First-principles data

At the PBE0-D3(BJ) level, the gas-phase reaction TiMe3 → TiMe2 + Me shows a d(Ti-C) to the leaving ligand in the reactant of 2.082 Å, a Wiberg-Mayer bond order to the leaving group (total) of 0.86, a relaxed force constant of the bond that breaks of 181 N/m, a q_Bader(LG), reactant (LG = leaving group) of -0.55 e and an electronic dissociation energy to frozen fragments of 307 kJ/mol.

At the PBE0-D3(BJ) level, the gas-phase reaction TiCpMe3 → TiCpMe2 + Me shows a d(Ti-C) to the leaving ligand in the reactant of 2.082 Å, a Wiberg-Mayer bond order to the leaving group (total) of 0.84, a relaxed force constant of the bond that breaks of 182 N/m, a q_Bader(LG), reactant (LG = leaving group) of -0.49 e and an electronic dissociation energy to frozen fragments of 296 kJ/mol.

According to PBE0-D3(BJ), the gas-phase reaction TiMe(OMe)3 → Ti(OMe)3 + Me has a d(Ti-C) to the leaving ligand in the reactant of 2.080 Å, a Wiberg-Mayer bond order to the leaving group (total) of 0.87, a relaxed force constant of the bond that breaks of 194 N/m, a q_Bader(LG), reactant (LG = leaving group) of -0.47 e and an electronic dissociation energy to frozen fragments of 302 kJ/mol.